DFT results

WC predicts that the (001) facet of cubic VGe in P2₁3, no. 198 (4.8 Å thin film) has a work function φ of 4.0 eV.

HSE06 predicts that the (110) facet of orthorhombic Mo₂RhNi in Pmmm, no. 47 (4.4 Å thin film) has a work function φ of 4.8 eV.

HSE06 predicts that the (001) facet of cubic Ta₄SiSe₈ in F4̄3m, no. 216 (5.2 Å thin film) has a work function φ of 4.8 eV.

PBEsol gives the (010) facet of orthorhombic Fe₃B in Pnma, no. 62 (13.0 Å thin film) a work function φ of 4.0 eV.

vdW-DF3-opt1 gives the (100) facet of monoclinic TiNbCN in C2/m, no. 12 (8.7 Å thin film) a work function φ of 3.5 eV.

PBEsol predicts that the (110) facet of tetragonal Ti₂TaMn₃ in P4/mmm, no. 123 (8.4 Å thin film) (remark: doubtful) has a work function φ of 4.7 eV.

HSE12s gives the (110) facet of cubic ZrRuNiIn in F4̄3m, no. 216 (4.5 Å thin film) a work function φ of 4.0 eV.

HSE06 gives a slab model of the (110) surface of ThIrBi (roughly 7 Å in thickness, outermost Th sites occupied by Sc) (remark: doubtful: this k-mesh is coarse for a metal) a work function φ of 3.9 eV.

r²SCAN+D3(BJ)-ATM+SOC predicts that the (001) facet of tetragonal ScHf₄N₄ in I4/m, no. 87 (6.7 Å thin film) has a work function φ of 2.4 eV.

LDA gives the (101̄0) facet of hexagonal CaCu₂Al in P6₃/mmc, no. 194 (7.3 Å thin film) a work function φ of 2.8 eV.

LDA predicts that the (110) facet of orthorhombic Zr₃GaN in Cmcm, no. 63 (12.9 Å thin film) has a work function φ of 3.6 eV.

PBEsol predicts that the (100) facet of tetragonal EuZn₂Sn₂ in P4/nmm, no. 129 (4.5 Å thin film) has a work function φ of 4.1 eV.

WC predicts that the (101) facet of tetragonal Fe₃Pt₂ in I4/mmm, no. 139 (7.9 Å thin film) has a work function φ of 4.5 eV.

LDA predicts that a phosphorus-on-sulfur substitution (P(S)) in a sheet of CoTeS (on 1 of 12 sublattice sites) (remark: doubtful) has a work function φ of 4.6 eV.

r2SCAN predicts that the (110) facet of tetragonal AuSn₅P₄ in I4/mmm, no. 139 (11.1 Å thin film) has a work function φ of 4.5 eV.

HSE06 predicts that the (010) facet of monoclinic SrRuSi₂ in P2₁/m, no. 11 (8.1 Å thin film) has a work function φ of 3.3 eV.

r2SCAN gives the (110) surface of ZrTaC in C2/m (12.1 Å film) a work function φ of 2.9 eV.

optPBE-vdW gives the (101) surface of Pt4AgCu5 in P4/mmm (10.8 Å film) a work function φ of 5.1 eV.

r2SCAN gives the (110) facet of tetragonal VCo₂Ga₃ in P4/mmm, no. 123 (3.9 Å thin film) a work function φ of 4.5 eV.

HISS gives the (110) surface of Zr4NS in I41md (8.4 Å film) a work function φ of 3.1 eV.

HSE06 predicts that the (101̄1) facet of rhombohedral Ca₄S₃ in R3̄m, no. 166 (3.4 Å thin film) has a work function φ of 2.9 eV.

r²SCAN+SOC gives the (100) facet of tetragonal MgLaIrGe₂ in I4̄m2, no. 119 (6.2 Å thin film) a work function φ of 3.6 eV.

PBEsol gives the (100) facet of tetragonal TiNbSb in I4mm, no. 107 (3.5 Å thin film) a work function φ of 3.8 eV.

optPBE-vdW predicts that the (0001) facet of trigonal SnTe₂ in P3̄m1, no. 164 (11.3 Å thin film) has a work function φ of 5.2 eV.